Simulation summary

According to DFT-PBEsol, the (10-10) surface of AuCrTe2 (space group R-3m) (4.6 Å film) has a density of states within about 0.2 eV of the Fermi energy of 0.509 states/eV per atom, a near-EF spin polarization of 89.54 % and a maximum site-projected spin moment of 3.860 Bohr magnetons.
At the DFT (r2SCAN) level, the (100) surface of VZnGa2 (space group I-4m2) (3.6 Å film) (remark: doubtful: the cells may differ in a second way, such as a distortion that only some of them made, so their differences needn't come from the stated change) shows a density of states within about 0.2 eV of the Fermi energy of 0.918 states/eV per atom.
At the DFT-PBEsol level, the (11-20) face of ruthenium(VI) oxide (space group P6322) (11.8 Å thin film) shows a density of states within about 0.2 eV of the Fermi energy of 0.473 states/eV per atom.
At the DFT-PBEsol level, a (0001) film of Pd3Cu (ca. 9 Å thick) shows a density of states within about 0.2 eV of the Fermi energy of 1.251 states/eV per atom.
At the DFT (LDA) level, a (0001) film of Ti3Mo2 (~9 Å thick ({111} of the parent cubic lattice), outermost Ti replaced by Nb) shows a density of states within about 0.2 eV of the Fermi energy of 1.292 states/eV per atom.
According to EV93, the (100) face of ZrPd5Ag2 (space group I4/mmm) (8.1 Å thin film) has a density of states within about 0.2 eV of the Fermi energy of 0.298 states/eV per atom.
At the hybrid DFT (HSE06) level, the (001) face of Nb10Mo (space group C2/m) (18.5 Å thin film) shows a density of states within about 0.2 eV of the Fermi energy of 1.032 states/eV per atom.
According to hybrid DFT (HSE06), the (110) face of Sc2NiGa (space group P4/mmm) (6.8 Å thin film) (remark: doubtful) has a density of states within about 0.2 eV of the Fermi energy of 0.431 states/eV per atom.
At the LDA+SOC level, Sr2Pd2Ga (space group Immm) shows a density of states within about 0.2 eV of the Fermi energy of 0.504 states/eV per atom.
At the DFT-PBEsol level, a (001) film of TiNiAl2 (about 12 Å thick (on the ordered crystal's own axes)) shows a density of states within about 0.2 eV of the Fermi energy of 0.798 states/eV per atom.
According to hybrid DFT (HSE06), the (10-10) face of Ca3NiIn3Ge2 (space group P-62m) (12.6 Å thin film) has a density of states within about 0.2 eV of the Fermi energy of 0.415 states/eV per atom.
In experiments on Fe (γ, Fm-3m), the ordered moment is 0.7 μB (for Fe, neutron diffraction). At the hybrid DFT (HSE06) level, A15 Fe (space group Pm-3n) shows a density of states within about 0.2 eV of the Fermi energy of 0.461 states/eV per atom, a near-EF spin polarization of -52.95 % and a maximum site-projected spin moment of 3.081 Bohr magnetons.